compound  symmetry  system  theory  calculated widest gap near the Fermi level [eV]  calculated gap between filled and empty levels [eV]
MgCd7SSe7  P3m1, #156  neutral S-on-Se antisite (site 6 of 7), 48-atom simulation cell  hybrid DFT (HSE06)  1.664  1.664